Within r2SCAN meta-GGA, CrRh(110) [P4/mmm, no. 123] (5.5 Å film) is found to have an average nearest-neighbour interatomic distance of 2.608 angstrom, a film thickness (nucleus to nucleus) of 4.167 angstrom and a shortest interatomic distance of 2.605 angstrom.
Within DFT (PBEsol), CdSe [Fm-3m, no. 225] is found to have a DOS within ~0.4 eV of EF of 0.335 states/eV per atom.